Calculated properties

When the (100) facet of Ag$_{4}$Ti in #87 (16.1 Å film) is calculated with vdW-DF-cx, the vacuum work function is 4.20 eV. When a neutral Co vacancy in AlGa$_{4}$Co in #140 (24-atom cell) is calculated with DFT-r2SCAN, the average displacement of first-nearest-neighbor atoms away from the defect site is -0.001 Å and the greatest distance moved by any host atom is 0.101 Å. We ran DFT-PBEsol on a neutral Cu vacancy in CuNiZr$_{4}$ in #124 (24-atom cell, from the pure elements) and found that its defect formation energy is 1.29 eV. When Se-site P (site 3 of 4) in HgCd$_{5}$Se$_{6}$ in #146 (1 in 12) is calculated with DFT-PBEsol, the substitutional energy is 1.99 eV. We ran rev-vdW-DF2 on the (110) facet of In$_{2}$PdZr in #123 (9.1 Å film) (remark: doubtful: it includes the strain energy of another functional's geometry) and found that its γ$_{surf}$ is 1.26 J/m2. We ran HSE06+D3(BJ) on Se-site Cl (site 2 of 2) in selenium monosulfide (SeS) in #19 (1 in 16) (remark: doubtful) and found that its calculated largest energy gap near the Fermi level is 1.260 eV. We ran DFT-HSE06 on the (11-20) surface of In2GaNSb2 in P3m1 (8.2 Å film) (remark: doubtful: this k-mesh is coarse for a metal) and found that its CBM depth below vacuum is 4.36 eV. We ran DFT-PBEsol on tetragonal GeS2 in I-42d and found that its a-axis lattice constant is 5.594 Å and its unit-cell parameter c is 9.001 Å. Measurements on it find a = 5.48, c = 9.14 Å (II). We ran DFT-HSE06 on In$_{2}$ZnLaMg in #119 and found that its average DOS within approximately ±0.2 eV of the Fermi level is 0.234 states/eV per atom. When the (0001) surface of CmCl3 in P63/m (8.2 Å film) is calculated with DFT-r2SCAN, the CBM depth below vacuum is 3.96 eV. When a neutral S-on-Mo antisite (site 1 of 2) in Mo$_{2}$Ta$_{2}$S$_{3}$Se$_{5}$ in #156 (36-atom cell) is calculated with DFT-HSE06, the average DOS within approximately ±0.4 eV of the Fermi level is 0.389 states/eV per atom. When a neutral In vacancy in InAgZr$_{6}$ in #200 (32-atom cell, from the pure elements) is calculated with DFT-HSE06 (remark: doubtful: it includes the strain energy of another functional's geometry), the defect formation energy is 4.08 eV. When Ge-site Na in Gd$_{2}$GeO$_{5}$ in #14 (1 in 4) is calculated with DFT-PBEsol, the substitutional energy is 5.17 eV. We ran r2SCAN+D3(BJ) on a sheet of ZrPtSe4 in C2/m (1 layer) and found that its CBM depth below vacuum is 4.64 eV. When Au$_{2}$NiLa$_{2}$ in #12 is calculated with DFT-r2SCAN, the V/N is 24.2 A^3/atom. When Sc2NiPtPd2ZnCd in I212121 is calculated with MACE-MPA-0 (machine-learned potential), the S-wave velocity of the polycrystalline material is 2.064 km s⁻¹ and the Debye characteristic temperature from elastic data is 272.0 K.